{"formula": "orthorhombic MgPbZnS3", "sg": "Imm2", "case": "at 2 GPa", "xc": "MACE-MPA-0+D3(BJ) (machine-learned potential)", "atomic volume [Å³/atom]": 19.3}
{"formula": "rhombohedral SrSc2HfO6", "sg": "R32", "xc": "PBEsol", "atomic volume [Å³/atom]": 12.5}
{"formula": "trigonal InGa2N3", "sg": "P3m1", "xc": "PBEsol", "atomic volume [Å³/atom]": 12.7}
{"formula": "Sn3Si7", "sg": "R3m", "case": "-0.8% biaxial strain in the (0001) plane", "xc": "LDA", "atomic volume [Å³/atom]": 23.0}
{"formula": "hexagonal PrFe6Si6", "sg": "P6/mmm", "xc": "PBE", "atomic volume [Å³/atom]": 13.1}
{"formula": "monoclinic BiScN2", "sg": "C2/m", "xc": "PBE", "atomic volume [Å³/atom]": 14.4}
{"formula": "MgPbS2", "sg": "Pmmn", "case": "-2% uniaxial strain along [100]", "xc": "MACE-MPA-0 (machine-learned potential)", "atomic volume [Å³/atom]": 22.3}
{"formula": "tetragonal IrPtNiAl3", "sg": "P4mm", "xc": "PET-OMat-S (machine-learned potential)", "atomic volume [Å³/atom]": 13.5}
{"formula": "Nb3VO8", "sg": "C222", "xc": "SevenNet-0 (machine-learned potential)", "remark": "doubtful: it relaxed to a cell whose proportions differ from the given one's by over 8%", "atomic volume [Å³/atom]": 13.5}
{"formula": "orthorhombic TiTa", "sg": "Cmmm", "case": "-1.6% uniaxial strain along [100]", "xc": "PBEsol", "atomic volume [Å³/atom]": 17.0}
{"formula": "monoclinic GeSi2", "sg": "C2/m", "case": "+1.5% biaxial strain in the (001) plane", "xc": "PBEsol", "atomic volume [Å³/atom]": 21.4}
{"formula": "trigonal ordered Cd0.5Hg0.5S0.75Se0.25", "sg": "P3m1", "xc": "PET-OMat-S (machine-learned potential)", "atomic volume [Å³/atom]": 27.5}